{"formula": "amorphous Ge44Sb20Se36", "xc": "r2SCAN+rVV10", "remark": "a learned potential made the glass", "material density [g/cc]": 5.127, "E [GPa]": 36.0, "average coordination number": 3.11, "mean bond length [angstrom]": 2.544, "per-atom formation energy [eV/atom]": -0.0425}
{"formula": "non-crystalline Si33.6Al8.4O14.5N43.5", "xc": "r2SCAN with HSE06's shift", "remark": "a learned potential made the glass", "calculated Tauc optical gap [eV]": 4.71, "n at 633 nm": 1.915}
{"formula": "non-crystalline Si3.4Al2.4Te28O66.3", "xc": "r2SCAN+rVV10", "remark": "a learned potential made the glass", "material density [g/cc]": 5.201, "E [GPa]": 49.3, "mean cation coordination number": 4.11, "mean bond length [angstrom]": 1.919, "per-atom formation energy [eV/atom]": -1.39}
{"formula": "amorphous iron-cobalt-yttrium (48 at.% Fe, 27 at.% Co and 25 at.% Y)", "xc": "r2SCAN", "remark": "a learned potential made the glass", "material density [g/cc]": 6.521, "average coordination number": 12.1, "mean bond length [angstrom]": 2.807, "per-atom formation energy [eV/atom]": 0.0643}
{"formula": "amorphous Al72Si28 oxynitride with 19% N", "xc": "r2SCAN with HSE06's shift", "remark": "a learned potential made the glass", "calculated Tauc optical gap [eV]": 5.16, "n at 633 nm": 1.707}
{"formula": "non-crystalline silicon-boron-carbon-oxygen (38 at.% Si, 13 at.% B, 43 at.% C and 6 at.% O, 2.226 g/cm3)", "xc": "r2SCAN+rVV10", "remark": "a learned potential made the glass", "E [GPa]": 174, "mean bond length [angstrom]": 1.848, "per-atom formation energy [eV/atom]": 0.0317, "hydrostatic pressure [GPa]": -7.7}
{"formula": "non-crystalline germanium-antimony-selenium (29 at.% Ge, 5 at.% Sb and 66 at.% Se)", "xc": "r2SCAN with HSE06's shift", "remark": "a learned potential made the glass", "n at 1550 nm": 2.557}
{"formula": "amorphous Zr39La24Al22Hf15 oxynitride with 31% N", "xc": "r2SCAN+rVV10", "remark": "a learned potential made the glass", "material density [g/cc]": 5.888, "E [GPa]": 111, "mean cation coordination number": 5.60, "mean bond length [angstrom]": 2.189, "per-atom formation energy [eV/atom]": -2.92}